DFT results

silicon-I, substitutional Al adjacent to a Fe interstitial (Al(Si)–Fe(i)), charge 0, spin 3/2, about Cs symmetry, nucleus: Si with 3 Si at 2.35 to 2.36 Å, 1 Al at 2.49 Å and 1 Fe at 2.68 Å, 2.68 Å from the atom with the most spin by PBEsol on HSE06 geometries -> Voronoi atomic spin population ρ 0.060 electrons